Compound & Theory & Result \\
\hline
N_S + V_S pair on opposite faces of a free-standing 2H-MoS₂ monolayer & r²SCAN+rVV10 & stable defect charge q (EF = midgap) 0.00 e \\
Se/2H-WSe₂ (adatom on a free-standing monolayer, εxx = εyy = +4%) & DFT-HSE06 & stable defect charge q (EF = midgap) 0.00 e; only thermodynamically stable charge state 0.00 e \\